cubic diamond (carbon), Cr_{C} center, charge 0, spin 1, about Td symmetry, nucleus: C with 3 C at 1.50 to 1.51 Å and 1 Cr at 1.78 Å, 1.78 Å from the atom with the most spin, mean of 4 alike
functional: DD-PBE0 on HSE06 geometries
A_iso(¹³C): -17.7 MHz
dipolar part of the ¹³C hyperfine interaction, (A∥ − A_iso)/2: -0.42 MHz
net spin within the atom's Voronoi cell: -0.024 electrons

4H-SiC [P63mc], Pd on Si's site, 4H polytype, charge +1, spin 1/2, on the hexagonal site of Si, about C3v symmetry, nucleus: C with 4 Si at 1.88 to 1.89 Å, 2.95 Å from the atom with the most spin, mean of 3 alike
functional: DD-PBE0 on HSE06 geometries
A_iso(¹³C): 9.34 MHz
dipolar part of the ¹³C hyperfine interaction, (A∥ − A_iso)/2: 2.62 MHz
net spin within the atom's Voronoi cell: 0.024 electrons